Calculated properties

We ran r2SCAN+rVV10 on a (0001) slab of Pb₂Bi₂Te₃Se₂ [P3̄m1] and found that its surface formation energy is 0.15 J/m².

When a (010) slab of Re₂RhB [Cmcm] is calculated with r²SCAN, the surface formation energy is 2.57 J/m².

When a (010) slab of Sr₄TiTa₃O₁₂ [Cmmm] is calculated with r²SCAN, the surface formation energy is 1.31 J/m².

We ran r2SCAN+rVV10 on a (211) slab of LiSb₂ [Fm3̄m] and found that its surface formation energy is 0.41 J/m².

We ran r²SCAN on the (310) surface of Th3N4 [I-43d] and found that its surface formation energy is 1.36 J/m².

When a (110) slab of rock-salt MnN [Fm3̄m] is calculated with r²SCAN, the surface formation energy is 1.43 J/m².

When a (211) slab of Be₄SiP₄ [P4̄3m] is calculated with r²SCAN, the surface formation energy is 0.89 J/m².

When the (110) surface of K6Mg3As4S14 [I213] is calculated with r²SCAN, the surface formation energy is 0.40 J/m².

When a (103̄) slab of Na₃Li₃Lu₄O₉ [P2₁/m] is calculated with r²SCAN, the surface formation energy is 0.84 J/m².

When a (210) slab of LiNb₆Ir [Pm3̄] is calculated with r²SCAN, the surface formation energy is 2.44 J/m².

We ran r2SCAN+rVV10 on the (0001) surface of TlSbTe2 [R-3m] and found that its surface formation energy is 0.33 J/m².

When a (201̄) slab of Ga₂TaNb₃O₁₂ [C2/m] is calculated with r²SCAN, the surface formation energy is 0.97 J/m².

We ran r²SCAN on the (01-18) surface of TlGe2PTe4 [R3m] and found that its surface formation energy is 0.21 J/m².

When the (110) surface of GaAl3N4 [P-43m] is calculated with r²SCAN, the surface formation energy is 2.40 J/m².

When a (112̄0) slab of hexagonal beta-CuSCN is calculated with r²SCAN, the surface formation energy is 0.11 J/m².

We ran r2SCAN+rVV10 on the (0001) surface of Cs4BeBi2 [R-3m] and found that its surface formation energy is 0.16 J/m².

When a (101) slab of Cu₂Ta₄O₁₁ [C2] is calculated with r2SCAN+U (remark: perhaps lowered by a distortion), the surface formation energy is 1.15 J/m².

We ran r²SCAN on the (001) surface of NaScTi7O16 [Pmm2] and found that its surface formation energy is 0.13 J/m².

We ran PBEsol on a (011̄3) slab of Ti₄TaB₄N₃ [P3̄m1] and found that its surface formation energy is 2.31 J/m².

When a (112) slab of CuAu-I-type Ga₂SbAs is calculated with r2SCAN+rVV10, the surface formation energy is 0.71 J/m².

We ran PBEsol on a (114) slab of TaNi₂B₂ [I4/mmm] (no spin) and found that its surface formation energy is 3.25 J/m².

When the (0001) surface of Li4RuGa2 [R-3m] is calculated with r²SCAN, the surface formation energy is 0.51 J/m².

When a (213̄0) slab of YRu₃B₂ [P6/mmm] is calculated with r2SCAN+rVV10, the surface formation energy is 2.69 J/m².

We ran r²SCAN on a (101̄2) slab of LiZrSe₂ [P3̄m1] and found that its surface formation energy is 0.47 J/m².